r2SCAN meta-GGA run on Al2 As2 In2 P1 Sb1 (Pm) finished: maximum phonon frequency at Γ (simulation cell) = 383.0 cm⁻¹, E_mix (ref. In₂Al₂PAs₃ and In₂Al₂PSb₃, both Pmm2) = 18.77 meV/atom
r²SCAN+D3(BJ) run on Br1 I1 Nb1 O1 (P1) finished: maximum phonon frequency at Γ (simulation cell) = 500.8 cm⁻¹, E_mix (ref. NbOBr₂ and NbOI₂, both C2) = 5.324 meV/atom
r2SCAN meta-GGA run on stannite Ag₂CoSnS₄, -0.8% isotropic strain within the (100) plane finished: maximum phonon frequency at Γ (simulation cell) = 342.8 cm⁻¹, max. atomic spin moment m_s = 2.366 μB, E_strained − E_unstrained = 0.443 meV/atom, ⟨σ_∥⟩ (tension positive) = -0.394 GPa
MACE-MPA-0 (machine-learned potential) run on MnAu7 (I4/mmm), on the lattice of MnPt7 finished: maximum phonon frequency at Γ (simulation cell) = 213.8 cm⁻¹
r2SCAN meta-GGA run on Au1 C2 K1 (P4/mmm) finished: maximum phonon frequency at Γ (simulation cell) = 2029 cm⁻¹
r2SCAN meta-GGA run on Cs2 K3 Na1 Rb2 S4 (Fmm2) finished: maximum phonon frequency at Γ (simulation cell) = 194.2 cm⁻¹, E_mix (ref. CsRbNa₂S₂ and CsRbK₂S₂, both P4mm) = 11.59 meV/atom
SevenNet-0 (machine-learned potential) run on VW (Cmmm) finished: maximum phonon frequency at Γ (simulation cell) = 196.1 cm⁻¹
r2SCAN meta-GGA run on IrBiP (P21/c) finished: maximum phonon frequency at Γ (simulation cell) = 454.0 cm⁻¹
r2SCAN meta-GGA run on Bi2 In5 Sb1 Sn1 Te1 (P1) finished: maximum phonon frequency at Γ (simulation cell) = 184.0 cm⁻¹, E_mix (ref. In₅SnSb₃Te and In₅SnBi₃Te, both P1) = 0.694 meV/atom
r2SCAN meta-GGA run on Cs2LiAg3Cl4I2 (P1) finished: maximum phonon frequency at Γ (simulation cell) = 437.3 cm⁻¹, E_mix (ref. CsLi₂Cl₂I and CsAg₂Cl₂I, both P21/m) = 5.894 meV/atom
SevenNet-0 (machine-learned potential) run on Fe3 Ge3 Hf2 Ru3 Ti1 (Imm2) finished: maximum phonon frequency at Γ (simulation cell) = 245.2 cm⁻¹, E_mix (ref. TiRuFeGe and HfRuFeGe, both F-43m) = -10.21 meV/atom
r2SCAN meta-GGA run on Na5Li3S4 (Pm) finished: maximum phonon frequency at Γ (simulation cell) = 439.6 cm⁻¹
HISS run on NiAlIn (F-43m) finished: maximum phonon frequency at Γ (simulation cell) = 255.6 cm⁻¹, E_mix (ref. NiIn₂ and NiAl₂, both Fm-3m) = 65.57 meV/atom
r2SCAN meta-GGA run on F4 S3 Se1 Zn4 (P1) finished: maximum phonon frequency at Γ (simulation cell) = 520.9 cm⁻¹, E_mix (ref. ZnSeF and ZnSF, both C2) = 1.981 meV/atom
PET-OMat-S (machine-learned potential) run on Ag3 Au1 Se1 Te1 (R3) finished: maximum phonon frequency at Γ (simulation cell) = 199.5 cm⁻¹, E_mix (ref. Ag₃AuSe₂ and Ag₃AuTe₂, both R32) = -2.514 meV/atom
DFT (PBEsol) run on Br1 I2 Li3 (I4/mmm) finished: maximum phonon frequency at Γ (simulation cell) = 279.3 cm⁻¹
DFT (PBEsol) run on BaAg2SiTe3Se (Cm) finished: maximum phonon frequency at Γ (simulation cell) = 390.1 cm⁻¹
r2SCAN meta-GGA run on MgO2 (Pnnm) finished: maximum phonon frequency at Γ (simulation cell) = 929.8 cm⁻¹
HSE06 hybrid DFT run on Cs3 Mo1 Na1 O8 W1 (P3m1) finished: maximum phonon frequency at Γ (simulation cell) = 961.7 cm⁻¹, E_mix (ref. Cs₃NaMo₂O₈ and Cs₃NaW₂O₈, both P-3m1) = 0.024 meV/atom
r2SCAN meta-GGA run on Zn4SSe2Te (Pmm2) finished: maximum phonon frequency at Γ (simulation cell) = 300.1 cm⁻¹
r²SCAN+D3(BJ) run on Ga2Te5 (Cmc21) finished: maximum phonon frequency at Γ (simulation cell) = 251.0 cm⁻¹
PBE0 run on Cl4 Fe1 Li1 (Cmmm) finished: maximum phonon frequency at Γ (simulation cell) = 370.6 cm⁻¹
DFT (PBEsol) run on ZnCN2 (R-3m) finished: maximum phonon frequency at Γ (simulation cell) = 2073 cm⁻¹
HSE06 hybrid DFT run on As3 Ga4 P1 (Amm2) finished: maximum phonon frequency at Γ (simulation cell) = 363.9 cm⁻¹, E_mix (ref. GaAs and GaP, both P42/mnm) = 5.961 meV/atom